Simulation summary

Crystal	Space group	Case	Theory	Result
rhombohedral AlH3	R-3c	+1% [0001] uniaxial strain	PET-OMAD-S (machine-learned potential)	strain energy 0.171 meV/atom; stress along the uniaxial loading direction (positive for tension) 0.767 GPa
SnSi5Ge6	Pm	+1.6% uniaxial strain along [100], other dimensions held	DFT (PBE)	strain energy 2.345 meV/atom; stress along the uniaxial loading direction (positive for tension) 2.135 GPa
trigonal AgCl2Cu	P3m1	+3.6% (0001) biaxial strain, out-of-plane dimension fixed	MACE-MPA-0+D3(BJ) (machine-learned potential)	strain energy 10.72 meV/atom; direction-averaged in-plane stress σ_ip (positive for tension) 2.052 GPa
trigonal CNTaZr	P3m1	under biaxial strain of -0.5% in the (0001) plane	PET-OMAD-S (machine-learned potential)	strain energy 1.060 meV/atom; direction-averaged in-plane stress σ_ip (positive for tension) -3.051 GPa
monoclinic AlAs2Ga4InP4	Cm	+2% (100) biaxial strain, out-of-plane dimension fixed	MACE-MPA-0 (machine-learned potential)	strain energy 10.19 meV/atom; direction-averaged in-plane stress σ_ip (positive for tension) 3.395 GPa
trigonal GeSi	P3m1	uniaxially strained by +3.6% along [11-20], zero transverse strain	SCAN	strain energy 14.54 meV/atom; stress along the uniaxial loading direction (positive for tension) 5.882 GPa
β-ClCu	-	under biaxial strain of +1.5% in the (0001) plane	DFT (PBE)	strain energy 1.124 meV/atom; direction-averaged in-plane stress σ_ip (positive for tension) 0.965 GPa
tetragonal Cu3O4V	I-42m	+1% [100] uniaxial strain	MACE-MPA-0 (machine-learned potential)	strain energy 0.218 meV/atom; stress along the uniaxial loading direction (positive for tension) 0.559 GPa
tetragonal Cu2GaInSe4	I-4	under biaxial strain of -2% in the (001) plane	DFT (PBE)	strain energy 4.410 meV/atom; direction-averaged in-plane stress σ_ip (positive for tension) -1.416 GPa
Hg2STe	P3m1	+2% uniaxial strain along [0001]	PW91	strain energy 2.094 meV/atom; stress along the uniaxial loading direction (positive for tension) 1.106 GPa
ZrTiSi2	Pmn21	+0.5% biaxial strain in the (001) plane	PET-OMat-S (machine-learned potential)	strain energy 0.738 meV/atom; direction-averaged in-plane stress σ_ip (positive for tension) 1.435 GPa
monoclinic NbO8Ti3	C2/m	+2.4% (001) biaxial strain, out-of-plane dimension fixed	PET-MAD-S 1.6 (machine-learned potential)	strain energy 18.51 meV/atom; direction-averaged in-plane stress σ_ip (positive for tension) 10.96 GPa
PbSnBr2I2	Pm	+2.4% biaxial strain in the (001) plane, other dimensions held	rev-vdW-DF2	strain energy 4.737 meV/atom; direction-averaged in-plane stress σ_ip (positive for tension) 0.781 GPa
tetragonal NiO	P42/mmc	-1% [100] uniaxial strain	r2SCAN meta-GGA	strain energy 0.841 meV/atom; stress along the uniaxial loading direction (positive for tension) -2.786 GPa
Li8S3O	Pm-3m	+2.25% biaxial strain in the (001) plane, other dimensions held	PET-OMAD-S (machine-learned potential)	strain energy 4.577 meV/atom; direction-averaged in-plane stress σ_ip (positive for tension) 2.380 GPa
Sb4SSe2Te3	Cm	-1% biaxial strain in the (001) plane	PET-OMAD-S+D3(BJ) (machine-learned potential)	strain energy 0.821 meV/atom; direction-averaged in-plane stress σ_ip (positive for tension) -0.513 GPa
wurtzite SZn	-	under biaxial strain of -1.2% in the (0001) plane	PBE+D3	strain energy 3.410 meV/atom; direction-averaged in-plane stress σ_ip (positive for tension) -1.975 GPa
monoclinic CsH4LiO5S	Cm	under biaxial strain of +3% in the (001) plane	PET-OMat-S+D3(BJ) (machine-learned potential)	strain energy 3.127 meV/atom; direction-averaged in-plane stress σ_ip (positive for tension) 1.294 GPa
monoclinic AlGa3In4N7P	Pm	under biaxial strain of +4.5% in the (001) plane	DFT (PBE)	strain energy 37.77 meV/atom; direction-averaged in-plane stress σ_ip (positive for tension) 8.883 GPa
hexagonal S2W	P63/mmc	under biaxial strain of -3% in the (0001) plane	DFT-LDA	strain energy 33.02 meV/atom; direction-averaged in-plane stress σ_ip (positive for tension) -10.65 GPa
SnSi5	C2/m	-1.5% biaxial strain in the (100) plane	DFT-LDA	strain energy 5.287 meV/atom; direction-averaged in-plane stress σ_ip (positive for tension) -2.538 GPa
monoclinic C3Ge3Si2	Pm	under biaxial strain of +0.8% in the (100) plane	MACE-MPA-0 (machine-learned potential)	strain energy 0.882 meV/atom; direction-averaged in-plane stress σ_ip (positive for tension) 1.227 GPa
MoSSe	-	isolated sheet, under an in-plane biaxial strain of +0.5%	DFT (PBE)	strain energy 0.559 meV/atom; mean in-plane stress (σ_xx + σ_yy)/2 (negative in compression) 0.731 N/m
rhombohedral Co4GeSi3	R3	under biaxial strain of +1.5% in the (0001) plane	DFT (PBE)	strain energy 5.602 meV/atom; direction-averaged in-plane stress σ_ip (positive for tension) 5.279 GPa